DFT results

Q: What does HSE06 hybrid DFT give for Hf_Ga defect near the interface between amorphous HfO2 and the amorphous InGaZnO4 beneath it (distance to interface 1 = 3.3 Å, in a-InGaZnO4, O coordination number 4) (remark: one site in one model; shallow levels aren't counted)?
A: The stable charge across the gap of amorphous InGaZnO4 is 1 e.

Q: What does r2SCAN meta-GGA give for C_O near the interface of an a-SiO2 layer on a-InGaZnO4 (model #2) (depth in a-InGaZnO4 = 1.9 Å, relative to interface 1) (remark: one site in one model; shallow levels aren't counted; includes a wider rearrangement of the stack)?
A: The stable charge across the gap of amorphous InGaZnO4 is 6 e.